At the DD-PBE0 on HSE06 geometries level, Si on Al's site next to a vacancy of Al in α-Al2O3 (R-3c) (charge +1, spin 3/2, about C3 symmetry, nucleus: Al with 6 O at 1.85 to 1.96 Å, 4.0 Å from the atom with the most spin, mean of 3 alike) (remark: the ground state is unsure) shows a quadrupole coupling eQVzz/h of ²⁷Al of 3.13 MHz and a net spin on the atom (in its Voronoi cell) of 0.006 electrons.
At the PBEsol on HSE06 geometries level, a Ge substitutional on N (Ge_N) in w-aluminum nitride (charge +2, spin 3/2, about C3v symmetry, nucleus: Al with 3 N at 1.84 Å and 1 Ge at 2.40 Å, 2.4 Å from the atom with the most spin, mean of 3 alike) shows a quadrupole coupling eQVzz/h of ²⁷Al of 16.1 MHz and a net spin on the atom (in its Voronoi cell) of 0.160 electrons.